Simulation summary

* amorphous multicomponent oxide with In, Ga and Zn cations in a mole ratio of 5:1:6, O atom (bonded to 1 In, 1 Ga and 1 Zn; to 2 In, 1 Ga and 1 Zn without the defect; 2.87 Å from the defect) at an O vacancy holding one H (charge +1; as H on metal; the missing O was bonded to 2 In and 2 Zn; nearest metals In at 1.8 Å, In at 2.1 Å, Zn at 2.4 Å, Zn at 2.7 Å and Zn at 2.9 Å): LAK on r2SCAN geometries (remark: such values missed their lab check; a learned potential made the glass; includes a lasting rearrangement of the glass) C_Q(¹⁷O) 4.41 MHz
* GaInSSe2 in a single α-In2Se3-type layer with bottom-up stacking Se, Ga, S, In, Se, relaxed from a polar start, tetrahedral metal below and octahedral metal above: HSE06 on r2SCAN+rVV10 geometries (remark: not checked against measurements) zone-center VBM energy with the top-side vacuum level set to zero -6.723 eV, Γ-valley conduction band edge Ec relative to the vacuum level on the upper side -5.444 eV
* hydrogen interstitial (H_i) in a-In-Al-Zn-O with In:Al:Zn = 3:1:2, mean value over samples: HSE06 (relaxed in HSE06) + transition-state theory with r2SCAN prefactors (remark: a learned potential made the glass; the activation energy is too high, to judge by measurements on In-Ga-Zn oxides) lg(D / cm² s⁻¹) at 100 °C, Fermi level at EC, with trapping at charge -1 -18.6, lg(D / cm² s⁻¹) at 200 °C, Fermi level at EC, with trapping at charge -1 -15.0, lg(D / cm² s⁻¹) at 300 °C, Fermi level at EC, with trapping at charge -1 -12.6, lg(D / cm² s⁻¹) at 400 °C, Fermi level at EC, with trapping at charge -1 -11.0
* hydrogen-covered Si(001) with a (2×1) reconstruction, reaction GeH3SiH3(g) + H* → GeH3* + SiH4(g) (exchange with a surface group; the molecule's Ge atom gives one of its own H atoms to the leaving group, and takes the surface's) at a surface Ge atom next to Si, cell area 2.36 nm²: r2SCAN+rVV10 change in outward dipole moment per cell from the pre-reaction to the post-reaction surface (any gaseous product removed) 0.02 e Å
* amorphous In-Zn oxide (In:Zn = 2:1), Zn atom (neighbours O at 2.00, 2.03, 2.10 and 2.13 Å; H at 1.91 Å; nearest metal In at 2.97 Å; 1.91 Å from the defect) at interstitial H (charge -1; as H on metal; nearest metals Zn at 1.9 Å, In at 2.0 Å, Zn at 2.1 Å, Zn at 2.8 Å and In at 3.3 Å): r²SCAN (remark: such values missed their lab check; a learned potential made the glass; usually not the lowest form at this charge; the sign means little, as η is near 1) QCC C_Q for Zn-67 -18.6 MHz, asymmetry parameter η of the electric field gradient tensor 0.99
* gas-phase dissociative electron attachment e⁻ + Ti(NMe2)3(O2CH) → Ti(NMe2)2(O2CH)⁻ + NMe2: r2SCAN-D4//ωB97X-D3(BJ) (remark: not checked against measurements; a ground state's spin is unsure) thermochemical threshold Eth(0 K) 2.92 eV
* amorphous multicomponent oxide with In, Ga and Zn cations in a mole ratio of 1:3:6, Zn atom (bonded to 4 O; 3.48 Å from the defect) at interstitial H (charge -1; as a hydroxyl; nearest metals Zn at 2.4 Å, Ga at 2.4 Å, Ga at 2.6 Å, Ga at 2.8 Å and Zn at 3.1 Å): LAK on r2SCAN geometries (remark: such values missed their lab check; a learned potential made the glass; metals trap two of the electrons, and in HSE06 such forms are almost never as stable as charge +1) QCC C_Q for Zn-67 -19.6 MHz
* transfer of one hydrogen atom from CH2CHCH* to the surface, leaving CH2CCH*, on RhAl(110) (Al/Rh-terminated, 5.9 preadsorbed Al(CH3)/nm²), supercell area of 1.01 nm²: RPBE//rev-vdW-DF2 (remark: the barrier may be far too high, as the path may not begin at the reactant's lowest pose; the layer rearranges into a higher form than its reference, and a lower one may exist; only an estimate, as no saddle converged) transition-state destabilization relative to the clean surface, both energies referenced to the gas (positive = less stable) 2.26 eV
* isolated slab with 6 metal-atom layers built from bulk P42/nmc ZrO2 in the (101) orientation, 3.6 × 3.6 × 5.2 Å cell setting, bare surfaces, 2 Zr replaced by Sm in the 2nd cation layer and 1 O removed from the slab per 45 Å² cell: r2SCAN+rVV10 (remark: not checked against measurements) mean bond-vector displacement upon doping in cation plane 1 from the face nearest the dopants 0.53 angstrom, mean bond-vector displacement upon doping in cation plane 2 from the face nearest the dopants 0.35 angstrom, mean bond-vector displacement upon doping in cation plane 3 from the face nearest the dopants 0.13 angstrom, mean bond-vector displacement upon doping in cation plane 4 from the face nearest the dopants 0.06 angstrom, mean bond-vector displacement upon doping in cation plane 5 from the face nearest the dopants 0.03 angstrom, mean bond-vector displacement upon doping in cation plane 6 from the face nearest the dopants 0.06 angstrom
* amorphous gallium zinc oxide with an atomic Ga:Zn ratio of 1:2, O atom (neighbours Ga at 1.83 Å (which has 4 O), Zn at 1.94 Å (4 O), Zn at 2.01 Å (4 O)), undefected host, quenched structure no. 6, broadening width 1 eV, energies corrected to reproduce the experimental peak in ZnO: r2SCAN with half a core hole (remark: such values missed their lab check; a learned potential made the glass) onset energy of the oxygen K-edge NEXAFS spectrum at the 0.25 Mb level 531.95 eV, centroid energy of the O K-edge absorption spectrum between 528 and 548 eV 538.93 eV, X-ray absorption peak energy Ep (O K edge, 1st of 3 peaks) 534.3 eV, energy of the 2nd of 3 maxima in the oxygen K-edge X-ray absorption spectrum 537.2 eV, oxygen K-edge NEXAFS peak position (3rd peak out of 3) 541.9 eV
* pristine IrO2(110) surface, etch step CCl4(g) → CCl3 (on 1 Ir) + Cl (on 1 Ir), where the CCl3 is held only through its Cl, with no bond from its C to the surface (CCl4 breaking its C-Cl bond), 1.20 nm² supercell: RPBE//r2SCAN+rVV10 (remark: not checked against measurements) ΔE_ads before reaction (negative if bound) -0.18 eV
* OH-containing amorphous SiO2 (OH/Si molar ratio 1/6, cell composition Si36O75H6), reaction Si-O + CH3OH → Si-OCH3 + H-O of one molecule with one Si-O bond, for the bond with the lowest-energy transition state found: rev-vdW-DF2 on r2SCAN+rVV10 geometries (remark: barely checked against measurements; the glass is a bond-switching model; probably about 0.2 eV too low, to judge by coupled cluster on molecules) E_act with respect to the molecule's most favorable state next to the bond 0.73 eV
* cubic diamond (carbon), defect pair of Be on a lattice site and Si on a lattice site, energetically preferred configuration in each charge state: HSE ΔE^f (q = 0, hydrostatic, ΔV/V0 = -1.5%) 378 meV, ΔE^f (q = 0, hydrostatic, ΔV/V0 = +1.5%) -376 meV, E_f(ε) − E_f(0) for charge state q = 0, biaxial strain ε = -2% in the (001) plane, most favorable orientation 852 meV, E_f(ε) − E_f(0) for charge state q = 0, biaxial strain ε = +2% in the (001) plane, most favorable orientation -919 meV, ΔE_form (-1% strain, uniaxial stress ∥ [110], q = 0, most stable orientation) 80 meV, ΔE_form (+1% strain, uniaxial stress ∥ [110], q = 0, most stable orientation) -344 meV
* a-InGaZnO4 model prepared by cooling at 3 K/ps, O atom (of those within 4 Å) whose 1s level changes most at an O vacancy holding one H (charge -1; with two electrons trapped on metals): r²SCAN (remark: such values missed their lab check; a learned potential made the glass; some sites may ionize in a larger cell; some sites include a lasting rearrangement of the glass; most sites are probably less stable than at charge +1) mean absolute ¹⁷O NQCC (C_Q) of 29 oxygen sites 3.97 MHz, lowest absolute value of C_Q(¹⁷O) across 29 sites 1.70 MHz, upper end of the range of ¹⁷O C_Q magnitudes across 29 sites 6.23 MHz, 1σ scatter of absolute ¹⁷O C_Q values over 29 sites 1.32 MHz, mean absolute nuclear quadrupole coupling constant C_Q of oxygen-17 across the 3 sites bonded to 2 gallium and 1 zinc neighbours 4.05 MHz, mean absolute nuclear quadrupole coupling constant C_Q of oxygen-17 across the 3 sites bonded to 1 gallium and 2 zinc neighbours 5.22 MHz
* dysprosium oxide (Dy2O3) (space group #206), Dy-site Re, substitutional site 8a, coordination number 6 with O ligands, mean bond length at the site 2.28 Å: DD-RSH-CAM minimum Re–O interatomic distance in charge state +1 2.06 angstrom, off-center distance of the Re dopant, charge state +1 0.00 angstrom, minimum Re–O interatomic distance in charge state 0 2.14 angstrom, off-center distance of the Re dopant, charge state 0 0.00 angstrom, minimum Re–O interatomic distance in charge state -1 2.21 angstrom, off-center distance of the Re dopant, charge state -1 0.08 angstrom
* hexagonal La2O3 (space group P-3m1), N on O's site next to N on O's site, charge +3, spin 1/2, on the O site with 4 La at a mean 2.39 Å and the O site with 4 La at a mean 2.39 Å, about Ci symmetry, nucleus: La with 6 O at 2.34 to 2.64 Å and 1 N at 2.99 Å, 2.99 Å from the atom with the most spin, mean of 2 alike: r2SCAN on HSE06 geometries (remark: the isotropic part lacks core polarization) A_iso(¹³⁹La) -4.45 MHz, ¹³⁹La dipolar hyperfine term A_dip (A∥ = A_iso + 2A_dip) -0.43 MHz
* HfN (space group Fm-3m), free-standing 2.25 nm thick (100) film, 10 atomic layers: RPBE on rescaled r2SCAN geometries g(EF), electronic density of states per atom at the Fermi level 0.312 states/(eV atom)
* amorphous gallium zinc oxide with an atomic Ga:Zn ratio of 1:5, H atom (neighbours Zn at 1.63 Å (which has 3 O), Zn at 1.71 Å (3 O); nearest O at 2.49 and 2.79 Å) at an O vacancy holding one H (charge 0; as H on metal; the missing O was bonded to 5 Zn; nearest metals Zn at 2.0 Å, Zn at 2.2 Å, Zn at 2.2 Å, Zn at 2.4 Å and Zn at 2.5 Å): r²SCAN (remark: a learned potential made the glass; it may ionize in a larger cell; this form is never the stable one in HSE06) l = 0 component of the spin population in the atom's PAW augmentation sphere 0.012 electrons
* bare Al(111), surface Al atom (bonded to 6 Al, and to Cl of the adsorbate; 0.3 Å above the adsorbate-free surface's top heavy atom; one of 4 alike) beside intact adsorbed MoCl5, coverage 0.91 per nm²: r2SCAN ΔSCF on r2SCAN+rVV10 geometries (remark: its lab check passed, but had no case like this; may be in another magnetic state) Al 2p3/2 core-level binding energy (CLBE, Fermi-level reference, aligned to one measured peak) 72.46 eV, Al 2p3/2 BE shift from the substrate signal -0.19 eV, initial-state contribution to the Al 2p3/2 core-level shift relative to the substrate peak 0.47 eV, final-state component of the Al 2p3/2 CLS (referenced to the substrate line) -0.66 eV
* Al(C2H5)3 adsorbed on Al-terminated θ-CuAl2(001) precovered with 3.3 (Cp) per nm², supercell area of 1.83 nm²: r2SCAN+rVV10//rev-vdW-DF2 (remark: the same calculation in rev-vdW-DF2 missed its lab check on clean surfaces; the clean surface's cell may differ in width; it binds differently on the clean surface) coverage-induced change in adsorption energy from the clean surface (positive if weaker) 0.25 eV
* diamond cubic silicon, defect pair of Au on a lattice site and a Fe interstitial, energetically preferred configuration in each charge state: DD-r2SCAN (remark: the spin is unsure) minimum eigenvalue of the elastic dipole tensor P(q = -1), electron chemical potential at the VBM (positive for a defect that expands the host) 2.1 eV, middle principal elastic dipole moment at charge -1, Fermi level at VBM (sign convention: positive expands the crystal) 5.0 eV, largest principal value of the elastic dipole tensor in charge state -1 with the Fermi level at the VBM (positive for lattice expansion) 7.2 eV
* α-cristobalite SiO2(101) with 4.9 single silanols per nm², band of the O-H stretch of weakly hydrogen-bonded OH bonded to Si (one mode per cell) at the reacting site before the step O-Hf(C5H5)(OH)2* + H2O → O-Hf(OH)3* + CpH (earlier: HfCp(NMe2)3 binds at O-H and loses NMe2 as HNMe2, then H2O replaces the grafted group's NMe2 with OH, releasing HNMe2 (twice)), 1.6 nm² cell: r2SCAN+rVV10 (remark: such values missed their lab check in r2SCAN+rVV10; rough for a hydrogen-bonded group) Morse-corrected vibrational frequency 3454 cm-1
* otherwise H-covered Ge(001)-2×1, reaction GeH3SiH3(g) → GeH3* + SiH3* (dissociative adsorption) at the two atoms of one dimer (bare Ge and bare Ge), 2.56 nm² cell: r2SCAN+rVV10 (remark: this method missed its lab check on barriers) activation energy from the adsorbed state 0.50 eV, apparent barrier referenced to separated reactants -0.04 eV, energy barrier of the reverse step 2.09 eV, effective energy barrier (largest climb from any state to any later state on the path) 0.50 eV
* monoclinic hafnium oxide (space group #14), defect pair of Hf-site Ca and Hf-site Sn, charge -1, spin 1/2, about C1 symmetry, nucleus: O with 1 O at 2.16 Å and 3 Hf at 2.16 to 2.18 Å, 2.16 Å from the atom with the most spin: PBEsol on HSE06 geometries (remark: this charge is never the stable one) ¹⁷O A_iso -47.6 MHz, ¹⁷O anisotropic hfi parameter (A∥ − a)/2 -69.9 MHz, ¹⁷O CQ -6.44 MHz, integrated spin magnetization in the atom's Voronoi volume 0.442 electrons